HSE06 predicts that Br5 Cd2 Cs3 I2 in #139 has a calculated band gap of 2.48 eV.
r2SCAN+U gives nickel hexafluorosilicate in #148 a calculated band gap of 5.24 eV.
In experiments on Bi2 O6 Sr1 (P-31m), the optical gap is 1.93 eV (diffuse reflectance). HSE06 predicts that Bi2 O6 Sr1 in #162 has a calculated band gap of 2.53 eV.
HSE06 gives KSmCu2As2 in P-3m1 (remark: 4f levels left out) a calculated band gap of 0.00 eV.
HSE06 gives Bi2 Ge1 Mg1 Te5 in #156 a calculated band gap of 1.39 eV.
r2SCAN+rVV10 predicts that Mg2 Ni1 Pd1 Sb2 in #115 has a calculated band gap of 0.00 eV.
HSE06 gives NaLaSnSe4 in Ama2 a calculated band gap of 2.53 eV.
HSE06 predicts that In2ZrCl6 in Fm-3m has a calculated band gap of 3.72 eV.
HSE06 gives Cs1 Ga1 O2 in #61 a calculated band gap of 4.99 eV.
GW (G0W0 from r2SCAN) gives sodium thioarsenate in #114 a calculated band gap of 3.63 eV.
evGW0 predicts that pyrite platinum diphosphide has a calculated band gap of 1.50 eV.
an optimally tuned hybrid with spin-orbit coupling predicts that Cd1 I6 Mg1 Rb2 in #225 has a calculated band gap of 2.28 eV.